Ti5Ga (Cmmm, #65), under uniaxial strain of +1% in the [001] direction; DFT (r2SCAN) (remark: without LO-TO splitting); highest-frequency Γ mode without LO–TO splitting: 263 cm-1